Calculated properties

CdNb2O6 (C2/m) | WC | me* 1.64 m_0
K2Na2HfTe4 (C222) | DFT (LDA) | E_f -0.86 eV atom⁻¹